Calculated properties

Q: What does hybrid DFT (HSE06) give for Mn2FeGa [P4/mmm] (remark: doubtful: it relaxed to a cell whose proportions differ from the given one's by over 8%)?
A: The volume is 15.1 Å3/atom.